{"compound": "SrScSb", "space_group": "I4/mmm", "system": "titanium replacing scandium, 1 in every 10 substituted", "method": "DFT-r2SCAN", "remark": "doubtful: the cells may be in different spin or electronic states, so their differences needn't come from the stated change", "energy of substitution [eV]": -0.5}
{"compound": "La2CuGa4Al3", "space_group": "C222", "system": "nickel replacing aluminum (5-fold site), 1 in every 9 substituted", "method": "DFT-HSE06", "energy of substitution [eV]": -0.9}
{"compound": "dreyerite (BiVO4)", "system": "phosphorus replacing oxygen, 1 in every 24 substituted", "method": "DFT-HSE06", "energy of substitution [eV]": 5.5}
{"compound": "MgHg3Se2Te2", "space_group": "Cmm2", "system": "As substituting for Se, 1 in 8", "method": "r2SCAN+D3(BJ)+SOC", "remark": "doubtful: it includes the strain energy of another functional's geometry", "energy of substitution [eV]": 1.4}
{"compound": "Cu2HfSe2Te", "space_group": "P-1", "system": "iodine replacing selenium (next to 3 Cu and 1 Hf), 1 in every 8 substituted", "method": "DFT-r2SCAN", "energy of substitution [eV]": 1.2}
{"compound": "SrRh4P3", "space_group": "P4/mmm", "system": "S substituting for P (4-fold site), 1 in 12", "method": "DFT-PBEsol", "energy of substitution [eV]": 0.4}
{"compound": "CaV3Sb4", "space_group": "Fmmm", "system": "niobium replacing vanadium (site 1 of 2), 1 in every 12 substituted", "method": "WC", "remark": "doubtful: it includes the strain energy of another functional's geometry", "energy of substitution [eV]": -0.1}
{"compound": "Ti4C2SbP", "space_group": "P-6m2", "system": "tin replacing antimony, 1 in every 4 substituted", "method": "DFT (LDA)", "remark": "doubtful: it includes the strain energy of another functional's geometry", "energy of substitution [eV]": -0.3}
{"compound": "Ca4Ag2InGa", "space_group": "R-3m", "system": "Zn substituting for Ga, 1 in 4", "method": "DFT-PBEsol", "energy of substitution [eV]": 0.5}
{"compound": "Sr3Sn5", "space_group": "Cmcm", "system": "In substituting for Sn (11-fold site), 1 in 20", "method": "r2SCAN+SOC", "remark": "doubtful: it includes the strain energy of another functional's geometry", "energy of substitution [eV]": 0.1}
{"compound": "alpha′-Ag3In", "system": "mercury replacing indium, 1 in every 8 substituted", "method": "DFT-HSE06", "energy of substitution [eV]": 0.1}
{"compound": "SrPt3", "space_group": "C2/m", "system": "Au substituting for Pt (site 2 of 3), 1 in 27", "method": "r2SCAN+D3(BJ)-ATM", "remark": "doubtful: it includes the strain energy of another functional's geometry", "energy of substitution [eV]": 0.0}